Calculations on trigonal Ge4Te7Se in P3m1, trigonal with r²SCAN (remark: doubtful: the cell and its end members may not have kept one structure) yield an energy of mixing ΔE_mix (reference states: GeTe2 and GeSe2, both in space group P-3m1) of 11.92 meV atom⁻¹.